First-principles data

| crystal | space group | system | theory | wavenumber of the lowest-lying optical phonon at the Brillouin zone centre (negative if imaginary) [cm⁻¹] |
|---|---|---|---|---|
| Ca4Rh2Au2CN | I4/mmm | - | MACE-MPA-0 (machine-learned potential) | 15.15 |
| As2STe2 | P2/m | - | rev-vdW-DF2 | -110.5 |
| C₆H₁₄O₅ | C2 | 3 GPa | HSE06+D3(BJ) | 76.84 |
| PbCrF₆ | I4/m | - | PBEsol | -32.24 |
| Fe₅PtNi₆ | Cmmm | - | EAM (force field) | 106.2 |
| Ca2Pd2Al | Fdd2 | - | PET-OMat-S (machine-learned potential) | 65.71 |
| TaRuCu4 | F-43m | - | PBEsol | 109.3 |
| Sn₄Zr₄CN | C2/m | - | PBEsol | 19.10 |
| NbAlRu | Pmma | - | PBEsol | 83.96 |
| Zr₂TaC₂ | C2/c | - | HSE06 | 133.8 |
| C₆F₄S₄ | P2₁/c | - | HSE06+D3(BJ) | 34.02 |
| Y2Fe8SiGe | Immm | - | PET-OMat-S (machine-learned potential) | 109.2 |